[HSE06 on r²SCAN+rVV10 geometries] a free-standing (001) film of 6 cation layers cut from polar orthorhombic (Pca21) HfO2, polar axis c, at +1.5% biaxial strain, with 1 × (OH⁻ added on the positive face and H⁺ added on the negative face) per 27 Å² cell (remark: not checked against measurements): γ_surf (mean of both faces, relative to the equally strained crystal and free H2O at 0 K) = 1.26 J/m^2, energy relative to the bulk monoclinic (P21/c) phase without strain and free H2O at 0 K = 446.4 meV per cation, parent-crystal energy at the film's strain, referenced to the bulk monoclinic P21/c phase at zero strain = 92.4 meV per cation
[r²SCAN+rVV10] a free-standing (010) film of 6 cation layers cut from polar orthorhombic (Pca21) ZrO2, polar axis c, at -1.5% biaxial strain, bare (remark: not checked against measurements): γ_surf (mean of both faces, relative to the equally strained crystal) = 2.16 J/m^2, total energy referenced to the zero-strain bulk monoclinic phase (space group P21/c) = 639.7 meV per cation, parent-crystal energy at the film's strain, referenced to the bulk monoclinic P21/c phase at zero strain = 54.0 meV per cation, unsigned vacuum potential jump ΔV_vac between opposite faces = 0.00 eV